| Crystal | Space group | Theory | Result |
|---|---|---|---|
| Zr2Au | C2/m | DFT (r2SCAN) | number of 4d electrons per zirconium atom in filled states 3.1; centre of gravity of the occupied Zr 4d states with respect to the Fermi energy -1.69 eV; number of 5d electrons per gold atom in filled states 9.5; centre of gravity of the occupied Au 5d states with respect to the Fermi energy -5.32 eV |
| orthorhombic Zr$_3$Rh$_2$PdZnIn$_2$ | Amm2 | DFT (r2SCAN) | number of 4d electrons per zirconium atom in filled states 3.0; centre of gravity of the occupied Zr 4d states with respect to the Fermi energy -2.24 eV; number of 4d electrons per rhodium atom in filled states 8.3; centre of gravity of the occupied Rh 4d states with respect to the Fermi energy -2.79 eV; number of 4d electrons per palladium atom in filled states 9.3; centre of gravity of the occupied Pd 4d states with respect to the Fermi energy -3.57 eV |
| rhombohedral LaMgPd$_4$Al$_2$ | R-3m | DFT (r2SCAN) | number of 3p electrons per aluminum atom in filled states 2.3; centre of gravity of the occupied Al 3p states with respect to the Fermi energy -3.14 eV |
| hexagonal La$_2$Al$_3$Ge | P-6m2 | DFT (r2SCAN) | number of 5d electrons per lanthanum atom in filled states 2.2; centre of gravity of the occupied La 5d states with respect to the Fermi energy -1.64 eV; number of 4f electrons per lanthanum atom in filled states 0.1; centre of gravity of the occupied La 4f states with respect to the Fermi energy -1.51 eV; number of 3p electrons per aluminum atom in filled states 2.2; centre of gravity of the occupied Al 3p states with respect to the Fermi energy -2.26 eV |
| cubic MgCuAgGa | F-43m | DFT (r2SCAN) | number of 4p electrons per gallium atom in filled states 3.2; centre of gravity of the occupied Ga 4p states with respect to the Fermi energy -3.36 eV |
| monoclinic Ca$_3$Ag$_4$Sn$_2$ | C2/m | DFT (r2SCAN) | number of 4d electrons per silver atom in filled states 9.9; centre of gravity of the occupied Ag 4d states with respect to the Fermi energy -4.86 eV; number of 5s electrons per tin atom in filled states 1.7; centre of gravity of the occupied Sn 5s states with respect to the Fermi energy -7.27 eV; number of 5p electrons per tin atom in filled states 3.7; centre of gravity of the occupied Sn 5p states with respect to the Fermi energy -2.05 eV |
| tetragonal CaIr$_4$Sn$_6$ | I-42m | DFT (r2SCAN) | number of 5d electrons per iridium atom in filled states 8.2; centre of gravity of the occupied Ir 5d states with respect to the Fermi energy -3.31 eV; number of 5s electrons per tin atom in filled states 1.4; centre of gravity of the occupied Sn 5s states with respect to the Fermi energy -8.17 eV; number of 5p electrons per tin atom in filled states 2.6; centre of gravity of the occupied Sn 5p states with respect to the Fermi energy -3.90 eV |
| LaNiSn | C2/m | DFT (r2SCAN) | number of 5s electrons per tin atom in filled states 1.4; centre of gravity of the occupied Sn 5s states with respect to the Fermi energy -7.82 eV; number of 5p electrons per tin atom in filled states 2.9; centre of gravity of the occupied Sn 5p states with respect to the Fermi energy -2.67 eV |
| monoclinic Mg$_2$TiNbN$_4$ | P2/m | DFT (r2SCAN) | number of 3d electrons per titanium atom in filled states 2.3; centre of gravity of the occupied Ti 3d states with respect to the Fermi energy -4.39 eV; number of 4d electrons per niobium atom in filled states 3.1; centre of gravity of the occupied Nb 4d states with respect to the Fermi energy -5.04 eV; number of 2p electrons per nitrogen atom in filled states 4.5; centre of gravity of the occupied N 2p states with respect to the Fermi energy -4.48 eV |
| ThRhSi3 | I4mm | DFT (r2SCAN) | number of 3p electrons per silicon atom in filled states 2.6; centre of gravity of the occupied Si 3p states with respect to the Fermi energy -4.18 eV |
| monoclinic Y$_5$MgS$_6$ | C2/m | DFT (r2SCAN) | number of 4d electrons per yttrium atom in filled states 2.2; number of 3p electrons per sulfur atom in filled states 4.8; centre of gravity of the occupied S 3p states with respect to the Fermi energy -5.50 eV |
| cubic WFeSn | F-43m | DFT (r2SCAN) | number of 5d electrons per tungsten atom in filled states 4.9; occupied W 5d band center relative to the valence band maximum -2.27 eV; number of 3d electrons per iron atom in filled states 7.0; occupied Fe 3d band center relative to the valence band maximum -1.57 eV; number of 5s electrons per tin atom in filled states 1.3; occupied Sn 5s band center relative to the valence band maximum -8.15 eV |
| Sr2Pd3ZnAs4 | P-4m2 | DFT (r2SCAN) | number of 4p electrons per arsenic atom in filled states 4.0; centre of gravity of the occupied As 4p states with respect to the Fermi energy -3.54 eV |
| Y2ZnGe2 | C2/m | DFT (r2SCAN) | number of 4d electrons per yttrium atom in filled states 2.2; centre of gravity of the occupied Y 4d states with respect to the Fermi energy -2.32 eV; number of 3d electrons per zinc atom in filled states 9.9; centre of gravity of the occupied Zn 3d states with respect to the Fermi energy -7.80 eV; number of 4s electrons per germanium atom in filled states 1.4; centre of gravity of the occupied Ge 4s states with respect to the Fermi energy -8.91 eV |
| orthorhombic CaSO$_4$ (calcium sulfate) | Pmn2$_1$ | DFT (r2SCAN) | number of 3p electrons per sulfur atom in filled states 1.2; occupied S 3p band center relative to the valence band maximum -6.08 eV; number of 2p electrons per oxygen atom in filled states 5.0; occupied O 2p band center relative to the valence band maximum -2.78 eV |
| orthorhombic CuMgPdO$_4$ | Imma | r²SCAN+U | number of 3d electrons per copper atom in filled states 9.2; occupied Cu 3d band center relative to the valence band maximum -3.30 eV; number of 4d electrons per palladium atom in filled states 7.8; occupied Pd 4d band center relative to the valence band maximum -4.10 eV; number of 2p electrons per oxygen atom in filled states 5.1; occupied O 2p band center relative to the valence band maximum -3.39 eV |
| orthorhombic La$_4$CoCu$_3$ | Pmm2 | DFT (r2SCAN) | number of 5d electrons per lanthanum atom in filled states 2.4; centre of gravity of the occupied La 5d states with respect to the Fermi energy -1.71 eV; number of 4f electrons per lanthanum atom in filled states 0.2; centre of gravity of the occupied La 4f states with respect to the Fermi energy -1.46 eV; number of 3d electrons per cobalt atom in filled states 7.8; centre of gravity of the occupied Co 3d states with respect to the Fermi energy -1.80 eV |
| MgZrPd2Cu2Al2 | P-4m2 | DFT (r2SCAN) | number of 4d electrons per zirconium atom in filled states 3.1; centre of gravity of the occupied Zr 4d states with respect to the Fermi energy -2.75 eV; number of 4d electrons per palladium atom in filled states 9.3; centre of gravity of the occupied Pd 4d states with respect to the Fermi energy -3.84 eV; number of 3d electrons per copper atom in filled states 9.7; centre of gravity of the occupied Cu 3d states with respect to the Fermi energy -3.38 eV |
| hexagonal SrAg$_4$Al$_6$ | P-6m2 | DFT (r2SCAN) | number of 4d electrons per silver atom in filled states 9.7; centre of gravity of the occupied Ag 4d states with respect to the Fermi energy -6.08 eV; number of 3p electrons per aluminum atom in filled states 2.4; centre of gravity of the occupied Al 3p states with respect to the Fermi energy -3.63 eV |
| monoclinic PdGe$_{14}$Si$_{17}$ | Pm | DFT (r2SCAN) | number of 4d electrons per palladium atom in filled states 9.2; centre of gravity of the occupied Pd 4d states with respect to the Fermi energy -3.93 eV; number of 4s electrons per germanium atom in filled states 1.3; centre of gravity of the occupied Ge 4s states with respect to the Fermi energy -9.38 eV; number of 4p electrons per germanium atom in filled states 2.7; centre of gravity of the occupied Ge 4p states with respect to the Fermi energy -3.76 eV |
| TiW | Fd-3m | DFT (r2SCAN) | number of 3d electrons per titanium atom in filled states 2.9; centre of gravity of the occupied Ti 3d states with respect to the Fermi energy -1.53 eV; number of 5d electrons per tungsten atom in filled states 5.1; centre of gravity of the occupied W 5d states with respect to the Fermi energy -2.13 eV |
| orthorhombic SrAg$_5$Al$_7$ | Imm2 | DFT (r2SCAN) | number of 4d electrons per silver atom in filled states 9.7; centre of gravity of the occupied Ag 4d states with respect to the Fermi energy -5.89 eV; number of 3p electrons per aluminum atom in filled states 2.4; centre of gravity of the occupied Al 3p states with respect to the Fermi energy -3.65 eV |
| tetragonal SrNi$_2$Sn$_2$O$_7$ | I4/mmm | r²SCAN+U | number of 3d electrons per nickel atom in filled states 8.2; occupied Ni 3d band center relative to the valence band maximum -2.59 eV; number of 5s electrons per tin atom in filled states 0.6; occupied Sn 5s band center relative to the valence band maximum -6.94 eV; number of 5p electrons per tin atom in filled states 0.9; occupied Sn 5p band center relative to the valence band maximum -4.39 eV |
| tetragonal Ba$_2$LaZn$_2$TaO$_8$ | P4/mmm | DFT (r2SCAN) | number of 3d electrons per zinc atom in filled states 9.9; occupied Zn 3d band center relative to the valence band maximum -5.94 eV; number of 5d electrons per tantalum atom in filled states 2.3; occupied Ta 5d band center relative to the valence band maximum -5.84 eV; number of 2p electrons per oxygen atom in filled states 5.1; occupied O 2p band center relative to the valence band maximum -3.66 eV |
| monoclinic MnAsSe | P2$_1$/c | DFT (r2SCAN) | number of 4p electrons per selenium atom in filled states 4.6; centre of gravity of the occupied Se 4p states with respect to the Fermi energy -4.01 eV |
| orthorhombic KCu$_2$F$_5$ | Imma | r²SCAN+U | number of 3p electrons per potassium atom in filled states 6.0; occupied K 3p band center relative to the valence band maximum -10.86 eV; number of 3d electrons per copper atom in filled states 9.1; occupied Cu 3d band center relative to the valence band maximum -3.34 eV; number of 2p electrons per fluorine atom in filled states 5.7; occupied F 2p band center relative to the valence band maximum -3.13 eV |
| monoclinic Rb$_3$CeSc$_2$S$_6$ | C2/m | r²SCAN+rVV10 | number of 3p electrons per sulfur atom in filled states 4.9; occupied S 3p band center relative to the valence band maximum -3.41 eV |
| orthorhombic CaBiVO$_5$ | Pbca | DFT (r2SCAN) | number of 2p electrons per oxygen atom in filled states 5.0; occupied O 2p band center relative to the valence band maximum -1.97 eV |
| CaCu2SiS4 | I-42m | DFT (r2SCAN) | number of 3d electrons per copper atom in filled states 9.8; occupied Cu 3d band center relative to the valence band maximum -1.77 eV; number of 3p electrons per silicon atom in filled states 2.2; number of 3p electrons per sulfur atom in filled states 4.9; occupied S 3p band center relative to the valence band maximum -4.00 eV |
| monoclinic CaPdNpSe$_3$ | P2$_1$/m | DFT (r2SCAN) | number of 4d electrons per palladium atom in filled states 9.2; centre of gravity of the occupied Pd 4d states with respect to the Fermi energy -2.35 eV; number of 6d electrons per neptunium atom in filled states 2.2; number of 5f electrons per neptunium atom in filled states 4.1; centre of gravity of the occupied Np 5f states with respect to the Fermi energy -0.84 eV; number of 4p electrons per selenium atom in filled states 4.7 |
| NiRh3Se8 | C2/m | r²SCAN+rVV10 | number of 3d electrons per nickel atom in filled states 8.6; centre of gravity of the occupied Ni 3d states with respect to the Fermi energy -2.54 eV; number of 4d electrons per rhodium atom in filled states 7.9; centre of gravity of the occupied Rh 4d states with respect to the Fermi energy -2.59 eV; number of 4p electrons per selenium atom in filled states 4.2; centre of gravity of the occupied Se 4p states with respect to the Fermi energy -3.36 eV |
| ZnScInTe3 | Cmcm | r²SCAN+rVV10 | number of 5p electrons per indium atom in filled states 1.1; number of 5s electrons per tellurium atom in filled states 1.8; occupied Te 5s band center relative to the valence band maximum -11.34 eV; number of 5p electrons per tellurium atom in filled states 4.7; occupied Te 5p band center relative to the valence band maximum -2.75 eV |